Calculated properties

## the second intermediate in the aqueous cleavage of the Si-N bond of Si(NHSiH3)(NH2)2-NH2 (a cluster model of silicon nitride) by water (helped by NH3), 3 further explicit waters, etchant at 1 mol/L, associative path; at this point: adduct
B3LYP-D4/C-PCM results
Si-N distance (bond to the leaving group): 1.762 Å
Si-O distance (new bond): 1.678 Å
angle between the new bond and the bond to the leaving group: 118 degrees

## SiF3-NHSiH3 Si3N4 model cluster at the second transition state of its Si-N bond hydrolysis in pure water, no further explicit waters, etchant at 1 mol/L, associative path; at this point: Si-N breaks
B3LYP-D4/C-PCM results
Si-N distance (bond to the leaving group): 2.995 Å
magnitude of the imaginary frequency: 96 cm-1